First-principles data

DFT-PBE run on LiHgC12 (P6/mmm, no. 191) (remark: doubtful: it relaxed to a cell whose proportions differ from the given one's by over 8%) finished: cell volume per atom = 13.3 Å3/atom
SevenNet-0 (machine-learned potential) run on Sr2HfNbO6 (P4/mmm, no. 123) finished: cell volume per atom = 14.0 Å3/atom
MACE-MPA-0 (machine-learned potential) run on Sr2TiNbO6 (P4/mmm), -1% biaxial strain in the (001) plane finished: cell volume per atom = 12.8 Å3/atom
DFT-r2SCAN run on Y3TlZnP4 (P-43m, no. 215), external pressure of 2 GPa finished: cell volume per atom = 28.9 Å3/atom
DFT (LDA) run on SnGe3 (P3m1, no. 156), +0.5% (11-20) biaxial strain finished: cell volume per atom = 25.2 Å3/atom
SevenNet-0 (machine-learned potential) run on Ca2BiNbO6 (P4/mmm, no. 123) finished: cell volume per atom = 15.1 Å3/atom
DFT-r2SCAN run on InNa3Se2 (Pmmm, no. 47), external pressure of 0.5 GPa (remark: doubtful: the k-mesh, or the interpolation on it, may be too coarse) finished: cell volume per atom = 30.5 Å3/atom
PET-OMAD-S (machine-learned potential) run on W4Mo (R-3m, no. 166) finished: cell volume per atom = 15.6 Å3/atom